Calculated properties

r2SCAN meta-GGA run on substitutional Ti on the Sc site at the Al3Sc(111)/Ru(0001) coincidence interface, one solute atom per 0.87 nm², matched at 3:13 surface cells, rotated by 16.1°, Ru strained by 2.7% and 2.7% (remark: not checked against measurements; an idealized interface, with no sites tried inside the Ru; the conductor would break within itself first) finished: bulk-to-free-surface segregation energy of a substitutional solute, bulk Al3Sc to Al3Sc fracture surface (negative ⇒ segregation favoured) = -0.24 eV
HSE06 ΔSCF on r2SCAN geometries run on β-Ga2O3 (C2/m), lithium–beryllium complex (Li_i–Be_Ga), charge 0, on the Ga site with 4 O at 1.84 to 1.87 Å, atom: Li with 4 O at 1.79 to 1.94 Å, 1 Ga at 2.26 Å and 1 Be at 2.27 Å, part of the defect (remark: such values missed their lab check, which had only other elements) finished: Li 1s XPS chemical shift vs. Li on the Ga site (q = -2) = 1.31 eV
r2SCAN+rVV10//rev-vdW-DF2 run on CH3OH(ads) → CH2OH(ads) + H(ads) on Mo(110) at a N(CH3)2 precoverage of 4.5 nm⁻², 1.12 nm² cell (remark: the same calculation in rev-vdW-DF2 missed its lab check on clean surfaces' barriers; the layer rearranges into a higher form than its reference, and a lower one may exist; it binds differently on the clean surface) finished: E_TS(covered) − E_TS(clean), both relative to the gas phase = 0.56 eV
PBEsol ΔSCF on r2SCAN+rVV10 geometries run on bare NiSi(010), in the setting Pnma, whose b is the shortest axis, C atom (bonded to H, C and N, and to Ni of the surface) of intact adsorbed pyrrole, coverage 0.89 per nm² (remark: its lab check passed, but had no case like this; the thin slab distorts; the surface is metastable, as it has a lower form) finished: C 1s BE (vs. E_F, one-point calibration to experiment) = 285.53 eV
r2SCAN with half a core hole run on a-In-Ga-O (cation ratio In:Ga = 3:1), O atom (neighbours In at 2.06 Å (which has 5 O), In at 2.14 Å (5 O), In at 2.14 Å (5 O)), defect-free, quenched sample 8, 1 eV broadening, energy scale calibrated to ZnO's measured peak (remark: not checked against measurements; a learned potential made the glass) finished: O K-edge absorption intensity at the top of peak 1 of 5 (as a cross section) = 0.98 Mb, X-ray absorption cross-section σ at the 2nd of 5 O K-edge peaks = 0.73 Mb, O K-edge NEXAFS cross section at the 3rd of 5 maxima = 0.89 Mb, O K-edge absorption cross section at the 4th of 5 peaks = 0.45 Mb, O K-edge absorption cross section at the 5th of 5 peaks = 0.43 Mb
PBEsol on HSE06 geometries run on ZrSiO4 (I41/amd), nitrogen–aluminum complex (NO–AlSi), charge +3, spin 1/2, about C1 symmetry finished: total spin-up minus spin-down population of the Al atoms = 0.00 electrons, total spin-up minus spin-down population of the N atoms = 0.66 electrons, total spin-up minus spin-down population of the O atoms = 0.29 electrons, total spin-up minus spin-down population of the Si atoms = 0.00 electrons, total spin-up minus spin-down population of the Zr atoms = 0.04 electrons
HSE06 on r2SCAN geometries run on amorphous In-Ga-Zn oxide (In:Ga:Zn = 4:2:3), H atom (neighbours Ga at 1.59 Å (which has 3 O); nearest O at 2.50 and 2.60 Å) at an O vacancy with one H 3.5 Å away (charge 0; as H on metal; the missing O was bonded to 1 In, 1 Ga and 2 Zn; the metals nearest to the vacant site are In at 1.7 Å, In at 2.2 Å, In at 2.3 Å, Zn at 2.9 Å and Ga at 3.4 Å) (remark: not checked against measurements; a learned potential made the glass; this form is never the stable one in HSE06) finished: ¹H isotropic hyperfine parameter a = 6.1 MHz, smallest-magnitude eigenvalue of the ¹H hyperfine matrix = 4.8 MHz, intermediate-magnitude principal value of the ¹H hyperfine tensor = 5.3 MHz, ¹H hyperfine coupling tensor principal component (largest in magnitude) = 8.0 MHz
GGA-PBEsol run on (0001)-oriented hexagonal La2O3 with a hydroxylated surface (OH coverage: 10.0 nm⁻²), band of the O-H stretch of weakly hydrogen-bonded OH bonded to three La (the lower in wavenumber of 2 such; one mode per cell) at the reacting site before the step O-HfCl3* + H2O → O-HfCl2(OH)* + HCl (earlier: HfCl4 binds at O-H and loses Cl as HCl), 1.2 nm² cell (remark: such values missed their lab check in r2SCAN+rVV10; one of several forms of this termination) finished: ν̃_harm = 3484 cm^-1
PBE0-D3(BJ)/SMD//B3LYP-D4 run on splitting of the silicon–chlorine bond of Si(SiH3)3–Cl (a cluster mimicking silicon etched with a halogen) by HF2⁻ in water, 1 further explicit water, etchant at 1 mol/L, associative path (remark: this method missed its lab check; the change with temperature is unreliable; with so few waters the barrier may be far off) finished: base-10 logarithm of the per-bond Eyring rate in s⁻¹ at 80 °C and an etchant concentration of 1 mol L⁻¹ = 7.5
r2SCAN+rVV10 run on Co/Ir(111) (single adatom, 1.5% biaxial compression) (remark: this method missed its lab check on metal adatoms) finished: atomic adsorption energy with respect to the isolated atom (negative means binding) = -4.025 eV
HSE06 on r2SCAN geometries run on a-In-Ga-O (cation ratio In:Ga = 1:1), H atom (of a hydroxyl; nearest O at 0.982 and 1.77 Å; its O has Ga at 2.01 Å (which has 5 O), In at 2.13 Å (5 O), In at 2.44 Å (6 O)) at interstitial H (charge -1; as a hydroxyl; nearest metals Ga at 2.3 Å, Ga at 2.5 Å, In at 2.6 Å, Ga at 2.6 Å and In at 2.9 Å) (remark: such values missed their lab check, which had only other elements; a learned potential made the glass; metals trap two of the electrons, and in HSE06 such forms are almost never as stable as charge +1; includes a lasting rearrangement of the glass) finished: ²H quadrupolar coupling constant (C_Q) = 0.231 MHz, electric field gradient asymmetry parameter = 0.06
BEEF-vdW on rescaled rev-vdW-DF2 geometries run on migration of the N atom from a deeper site toward the Al-terminated (100) surface of NiAl, 1.5 N atoms/nm², from its most stable site 2.15 to 4.3 Å deep to that up to 2.15 Å deep (remark: not checked against measurements; run without spin, though it may be magnetic) finished: overall ΔE‡ (no ZPE correction) = 0.32 eV
r2SCAN meta-GGA run on additional phosphorus atom in the amorphous Ta50N32O18 matrix, relaxed from the largest voids, mean over sites (remark: this method missed its lab check; a learned potential made the glass; a lower path may be missing; the glass settled further at some sites; single hops understate the barrier to diffusion) finished: smallest single-jump activation barrier = 1.77 eV, solution energy at the saddle point of the lowest-barrier hop, relative to bulk P = 0.89 eV
G0W0@ωB97X-D3(BJ)//ωB97X-D3(BJ) run on gaseous MnF3, name: manganese trifluoride (remark: not checked against measurements) finished: BE of occupied level 13 (levels counted from the highest, degeneracies grouped) = 17.5 eV, BE of occupied level 14 (levels counted from the highest, degeneracies grouped) = 17.9 eV, BE of occupied level 15 (levels counted from the highest, degeneracies grouped) = 36.4 eV
r2SCAN meta-GGA run on TiN (Fm-3m), free-standing wire, 0.63 nm across and running along [111],, 24 atoms per repeat, as Ti12N12, 300 K, current along the wire (remark: not checked against measurements; magnetic here, unlike the bulk, perhaps spuriously; another spin state competes) finished: ballistic quantum conductance at ΔE_F = -0.2 eV = 1.24 G₀, ballistic quantum conductance at ΔE_F = -0.1 eV = 1.23 G₀, ballistic quantum conductance at ΔE_F = +0.1 eV = 2.06 G₀, ballistic quantum conductance at ΔE_F = +0.2 eV = 2.16 G₀
HSE06 hybrid DFT run on ordered Ga0.125Al0.875N (Cm), bromine substituting for nitrogen (BrN), an ordered alloy, on the 4b site with 3 Al + 1 Ga neighbours at a mean 1.90 Å finished: full width at half maximum of the emission band at 300 K for hole capture at charge +1 = 0.73 eV
rev-vdW-DF2 run on SiH2Cl2 adsorbed on Si-terminated IrSi(011) (axes b < a < c) precovered with 4.4 PF3 per nm², 1.57 nm² cell finished: q_ads (Bader) = 0.03 e, adsorption-induced work function change = -0.15 eV, largest harmonic frequency of the adsorbed species = 2218 cm^-1
r2SCAN+rVV10 on r2SCAN geometries run on unpassivated a-HfO2, recoil ejection of Hf from the surface, kick along the outward normal to the Hf atom, which has 5 Hf-O bonds to the surface and lies 1.85 Å below the highest atom, 1.19 nm² cell at 0 K (remark: not checked against measurements; a learned potential made the glass) finished: frozen-geometry removal energy E_rem of neutral Hf = 23.67 eV
DD-r2SCAN + one-dimensional multiphonon theory with HSE06 coupling run on tetragonal TiSrO3 (I4/mcm), iridium substituting for titanium (IrTi), net spin 1 μB at charge 0 and 0 μB at charge -1 (remark: the carrier changes its orbital on the way; depends on the cell's size; may include a distortion of the host itself; from an extrapolated curve; other routes probably dominate; such values missed their lab check badly, and real capture can be far faster) finished: direct nonradiative multiphonon hole capture cross section at T = 300 K, initial charge state -1 = 5.3e-20 cm²
r2SCAN on r2SCAN+rVV10 geometries run on V-doped 2H-MoTe2 (P63/mmc, 12.5% of Mo sites substituted, 1.6×10²¹ cm⁻³), bulk layered crystal, periodic array of neutral dopants, at the undoped r2SCAN+rVV10 lattice, no spin-orbit coupling (remark: not checked against measurements) finished: Fermi level depth below the valence band maximum (undoped host, rigid-band approximation, same hole concentration) = 0.226 eV, D(E_F) for rigid bands of the pure host at matched hole density = 2.1e+22 per eV per cm³
ωB97M-V/SMD//B3LYP-D4 run on aqueous oxalic acid attack breaking the Al-N bond of Al(OH)2(H2O)-NHAl(OH)2(H2O) (AlN cluster model), 3 further explicit waters, etchant at 1 mol/L, a path on which the metal first binds the new group (remark: this method missed its lab check; the metal has fewer neighbors than in many solids, so may react far more easily than its film; the metal may hold too few waters; ωB97M-V's barriers on metals are below measured ones; forms with a further bridge, which can be much lower, were left out) finished: gas-phase ΔE_el part of the activation Gibbs energy at 25 °C = 87.5 kJ/mol, continuum solvation contribution to the Gibbs energy of activation at 25 °C = -1.2 kJ/mol, zero-point correction to the Gibbs free energy barrier at 25 °C = -12.6 kJ/mol, finite-temperature enthalpy correction to the Gibbs free energy barrier (without ZPVE) at 25 °C = 0.5 kJ/mol, entropic component of the activation free energy (−TΔS, 25 °C) = -1.9 kJ/mol
PBEsol on HSE06 geometries run on diamond cubic Si (Fd-3m), selenium–antimony complex (SeSi–SbSi), charge 0, spin 1/2, about C3v symmetry, nucleus: Sb with 3 Si at 2.54 to 2.55 Å, part of the defect, 3.94 Å from the atom with the most spin (remark: probably depends on the cell's size; rough, as it's sensitive to the k-mesh; the isotropic part lacks core polarization; in a test radical the isotropic part was over 25% off the all-electron value) finished: isotropic part of the ¹²¹Sb hyperfine tensor = 194 MHz, b(¹²¹Sb) (hyperfine convention A∥ = a + 2b) = 1.39 MHz
RPBE//rev-vdW-DF2 run on reaction AlH(EtCp)* → Al(EtCp)* + H* on Al-terminated Ni2Al3(10-11) (remark: this method puts whole depositions too far uphill) finished: Δ_rE for separately adsorbed species = -0.32 eV
r2SCAN molecular dynamics run on InGaZnO4, recoiling O atom, layered, Ga/Zn-ordered structure, axes b < a < c, bonded to 1 Ga and 3 In, 182-atom cell at 0 K, kicked about 3° off [-100], 28° from pointing at a bonded neighbour, on a line that passes 1.1 Å from the In atom 2.0 Å ahead, one trajectory after a recoil of 22.6 eV (remark: may be off, as a trajectory didn't conserve energy well) finished: kinetic energy of the primary knock-on atom at 311.6 fs = 0.12 eV